Crystal; Case; Functional; Result
the gas-phase protolysis Hf(CH3O)I3 + CH3OH → Hf(CH3O)2I2 + HI; -; ωB97X-D3(BJ); "Hf-O distance (new bond in the first product) 1.89 Å; Hf-O Mayer bond order (new bond in the first product) 1.13; Hirshfeld charge on the Hf in the first product 0.65 e; H-I distance (new bond in the second product) 1.61 Å; H-I Mayer bond order (new bond in the second product) 0.99"
transition state of the gas-phase reaction Hf(CH3O)3Cp + SiH(OSiH3)3 → HfH(CH3O)2Cp + Si(OCH3)(OSiH3)3; "singlet path, step 1 of 2; second reactant: a molecular model of a hydride; surface modeled: silica"; ωB97X-D3(BJ); "Hf-O distance (bond that the reaction breaks) 1.99 Å; Hf-O Mayer bond order (bond that the reaction breaks) 0.85; Si-H distance (bond that the reaction breaks) 1.47 Å; Si-H Mayer bond order (bond that the reaction breaks) 0.95; Hf-H distance (bond that the reaction forms) 2.84 Å; Hf-H Mayer bond order (bond that the reaction forms) 0.03"
second transition state in the aqueous cleavage of the Hf-O bond of Hf(OSiH3)2(OH)-OSiH3 (a cluster model of a silicate of Hf) by F⁻; "3 further explicit waters, etchant at 1 mol/L, a path on which the metal first binds the new group; at this point: 2 H transfers"; B3LYP-D4/C-PCM; "Hf-O distance (bond to the leaving group) 2.243 Å; magnitude of the imaginary frequency 1096 cm-1"
complex between the products Hf(CH3O)3Br and CH3OH of the gas-phase Hf(CH3O)4 + HBr protolysis; 2S+1 = 1; ωB97X-D3(BJ); "Hf-O distance (bond that the reaction breaks) 2.32 Å; Hf-O Mayer bond order (bond that the reaction breaks) 0.31; H-Br distance (bond that the reaction breaks) 2.72 Å; H-Br Mayer bond order (bond that the reaction breaks) 0.03; Hf-Br distance (bond that the reaction forms) 2.60 Å; Hf-Br Mayer bond order (bond that the reaction forms) 0.79"